First-principles data

RPBE//rev-vdW-DF2 run on SiH3Cl* → SiH2Cl* + H* step on CsCl-type RuSi(110) with Ru/Si termination and a PF3 precoverage of 3.1 nm⁻², A = 0.97 nm² (remark: not checked against measurements; it may split as it lands) finished: reaction energy for separately adsorbed reactants and products = -0.12 eV
rev-vdW-DF2//r²SCAN+rVV10 run on clean InN(0001)-(2×2) surface with In adatoms, reaction B(C2H5)3(g) → B(C2H5)2* + C2H5* (dissociative adsorption; B(C2H5)2 goes to the In adatom and C2H5 to the In rest atom) at an adatom and the nearest rest atom (bare In and bare In), surface supercell of 1.30 nm² (remark: not checked against measurements; its electronic state is in doubt) finished: E(product) − E(separated reactants) = 0.29 eV
optB88-vdW//rev-vdW-DF2 run on IrH(PF3)4(ads) → IrH(PF3)3(ads) + PF3(ads) on P-covered Ir(111), initial P coverage 5.0 atoms nm⁻², A = 1.61 nm² (remark: this method puts whole depositions too far uphill; the surface itself rearranges; the layer rearranges into a higher form than its reference, and a lower one may exist) finished: reaction energy for separately adsorbed reactants and products = -1.20 eV
RPBE//rev-vdW-DF2 run on surface reaction COH* → CO* + H* on aluminum-terminated D023-ZrAl3(110) (remark: not checked against measurements) finished: reaction energy for separately adsorbed reactants and products = -1.16 eV
PBE0-D3(BJ) on r²SCAN+rVV10 geometries run on non-crystalline Ta3N5, reaction Ta-N + HCl → Ta-Cl + H-N of one molecule with one Ta-N bond, one bond chosen for a low-lying TS, d(Ta–N) = 1.92 Å, ∠Ta–N–Ta = 104° and 141° from this bond, 5 N on the attacked Ta, 3 Ta on the leaving N (remark: the same calculation in r2SCAN+rVV10 missed its lab check on reaction energies; a learned potential made the glass; other bonds change too; the search is unsure in glasses with a metal; the molecule falls apart with no barrier; the attacked bond doesn't fully break) finished: energy of reaction from the separated gas molecule and glass, negative when energetically favored = -0.11 eV
optB88-vdW//rev-vdW-DF2 run on Ti(CH3CH(CH3)O)3* → Ti(CH3CH(CH3)O)2* + CH3CH(CH3)O* step on a Ti5Si3(0001) slab with Si/Ti termination (remark: this method puts whole depositions too far uphill; the program warned about an electronic state) finished: reaction energy for separately adsorbed reactants and products = -0.58 eV
rev-vdW-DF2 run on reaction HBr* → Br* + H* on Sc/Si-terminated ScSi(010) (axes c < a < b) (remark: not checked against measurements) finished: reaction energy for separately adsorbed reactants and products = -2.59 eV
optB88-vdW//rev-vdW-DF2 run on the reaction CH3OH* → CH3O* + H* on Rh(111) precovered with 1.9 (Cp) per nm², 1.57 nm² cell (remark: not checked against measurements) finished: reaction energy for separately adsorbed reactants and products = -0.07 eV
RPBE//rev-vdW-DF2 run on SiH3Cl* → SiH3* + Cl* on Si-terminated tetragonal WSi2(112) with 14.5 preadsorbed Si atoms/nm², A = 1.24 nm² (remark: not checked against measurements; the surface itself rearranges; the layer rearranges into a lower form than its reference; an adsorbed state may be short-lived; the search may have missed a lower arrangement of the layer) finished: reaction energy for separately adsorbed reactants and products = -1.30 eV
optB88-vdW//rev-vdW-DF2 run on the reaction H2O* → OH* + H* on Ru(0001) precovered with 1.3 cod per nm², 1.59 nm² cell, cod: 1,5-cyclooctadiene (remark: not checked against measurements) finished: reaction energy for separately adsorbed reactants and products = -0.48 eV
rev-vdW-DF2 run on elementary step SiCl2F2* → SiClF2* + Cl* at the Co/Si-terminated (110) surface of CoSi2 (remark: not checked against measurements) finished: reaction energy for separately adsorbed reactants and products = -0.86 eV
r²SCAN+rVV10 run on amorphous Al3O3N, reaction Al-N + NH3 → Al-NH2 + H-N of one molecule with one Al-N bond, at one 1.91 Å bond picked as typical, with the attacked Al bonded to 1 O and 3 N, and the leaving N to 4 Al at angles of 87°, 113° and 114° to the bond (remark: this method missed its lab check on reaction energies; a learned potential made the glass; other bonds change too; the search is unsure in glasses with a metal; the attacked bond doesn't fully break) finished: energy of reaction from the separated gas molecule and glass, negative when energetically favored = 1.88 eV
r²SCAN+rVV10 run on SiO2 (amorphous, Si:OH = 6:1, model formula Si36O75H6), reaction Si-OH + HBr → Si-Br + H2O of one molecule with one Si-OH bond, one representative site: d(Si–O) = 1.61 Å, ∠Si–O–H = 121°, attacked Si neighbors 4 O, leaving O neighbors 1 H + 1 Si (remark: this method missed its lab check on reaction energies; the glass is a bond-switching model; includes a lasting rearrangement of the glass) finished: reaction energy (relative to the gas-phase molecule and pristine glass, by-product in the gas phase, negative if exothermic) = 0.68 eV
rev-vdW-DF2//r²SCAN+rVV10 run on F-covered amorphous HfO2 (6.7 F atoms/nm²), etch step *HfF4 + HCl(g) → *HfF4-Cl + H (on 1 O), where Cl is shared with Hf (HCl splitting its H-Cl bond), initial bond lengths at one Hf site: Hf–O 1.96, 2.03, 2.03 Å, Hf–F 2.16, 2.18, 2.25, 2.43 Å, cell area 1.19 nm² (remark: not checked against measurements; one patch of a glass that a learned potential made; one site of one small amorphous model; other bonds change too; the product isn't quite the equation's; the surface is metastable, as it has a lower form) finished: energy of the product relative to the separated reactants = -0.97 eV
rev-vdW-DF2 run on reaction H2* → 2 H* on Al/Co-terminated CoAl(110) precovered with 14.3 Al per nm², A = 0.91 nm² (remark: not checked against measurements; an adsorbed state may be short-lived) finished: reaction energy for separately adsorbed reactants and products = -0.84 eV
PBE0-D3(BJ) on r²SCAN+rVV10 geometries run on porous organosilicate glass (SiCOH) with two methyl groups to three Si (modelled as Si27C18O45H54), reaction Si-O + H2S → Si-SH + H-O of one molecule with one Si-O bond, at one 1.61 Å bond picked for a low transition state, with the attacked Si bonded to 4 O, and the leaving O to 2 Si at an angle of 146° to the bond (remark: the same calculation in r2SCAN+rVV10 missed its lab check on reaction energies; the glass is a bond-switching model) finished: energy of reaction from the separated gas molecule and glass, negative when energetically favored = 0.59 eV
r²SCAN+rVV10//rev-vdW-DF2 run on surface reaction CH3CH2I_ads → CH3CHI_ads + H_ads on Mo(110) with 3.6 × 10¹⁴ cm⁻² of preadsorbed PF3, A = 1.12 nm² (remark: not checked against measurements) finished: reaction energy for separately adsorbed reactants and products = 1.54 eV
RPBE//rev-vdW-DF2 run on conversion of TaNI3* + H* to TaNI2* + HI* on the N termination of ε-TaN(10-11) (remark: this method puts whole depositions too far uphill) finished: reaction energy for separately adsorbed reactants and products = 1.90 eV
rev-vdW-DF2 on r²SCAN+rVV10 geometries run on densified amorphous SiO2, reaction Si-O + NH3 → Si-NH2 + H-O of one molecule with one Si-O bond, at one 1.62 Å bond picked as typical, with the attacked Si bonded to 4 O, and the leaving O to 2 Si at an angle of 137° to the bond (remark: the same calculation in r2SCAN+rVV10 missed its lab check on reaction energies; the glass is a bond-switching model; other bonds change too; the attacked bond doesn't fully break) finished: energy of reaction from the separated gas molecule and glass, negative when energetically favored = 1.38 eV
RPBE//rev-vdW-DF2 run on surface reaction SiH2I2(ads) → SiHI2(ads) + H(ads) on Co/Si-terminated CoSi(100) initially covered with 5.1 I adatoms per nm², A = 1.17 nm² (remark: not checked against measurements; it may split as it lands; the layer rearranges into a higher form than its reference, and a lower one may exist; the search may have missed a lower arrangement of the layer) finished: reaction energy for separately adsorbed reactants and products = 1.33 eV
RPBE//rev-vdW-DF2 run on H-elimination step cyclo[C(CH2O)CHCHCHCH]* → cyclo[C(CHO)CHCHCHCH]* + H* on an Pt(111) slab (remark: not checked against measurements) finished: reaction energy for separately adsorbed reactants and products = -0.33 eV
r²SCAN+rVV10//rev-vdW-DF2 run on CH2CHC* dissociating to CHCHC* + H* on Al/Cu-terminated η2-CuAl(001) (b < c < a) (remark: not checked against measurements) finished: reaction energy for separately adsorbed reactants and products = 0.61 eV
RPBE//rev-vdW-DF2 run on CHNH2* → CNH2* + H* on the Mo/Si-terminated (110) surface of tetragonal MoSi2 (remark: not checked against measurements) finished: reaction energy for separately adsorbed reactants and products = -0.13 eV
r²SCAN+rVV10 run on Si0.5Ge0.5(100)-(2×1), with one Cl on each dimer atom, etch step (*Si)GeCl3 → *SiCl + GeCl2(g) (GeCl2 leaving; once the site has reacted with 2 HCl), at the Ge that starts bonded to Cl at 2.15, Cl at 2.15, Cl at 2.15 and Si at 2.43 Å, whose 2.15 Å bond breaks, whose 2.43 Å bond breaks, 1.22 nm² cell (remark: this method missed its lab check on desorption; includes the strain of a crowded layer; may include the relief of strain in an etched pit; one random arrangement of the alloy) finished: reaction energy to separated products = 0.27 eV, E_des of the gaseous product = 0.39 eV